{"compound": "adsorbate-free Pt(111)", "system": "surface Pt atom (bonded to 9 Pt, and to N and 3 Si of the adsorbate; 0.1 Å below the adsorbate-free surface's top heavy atom) beside reacted trisilylamine (split into H3NSi3 (on Pt) and 6 × H (on Pt)), surface coverage 0.94 nm⁻²", "method": "RPBE ΔSCF on r2SCAN+rVV10 geometries", "remark": "its lab check passed, but had no case like this; other products may be lower", "Pt 4f7/2 core-level binding energy (CLBE, Fermi-level reference, aligned to one measured peak) [eV]": 71.31, "Pt 4f7/2 binding energy shift relative to the substrate peak [eV]": 0.25}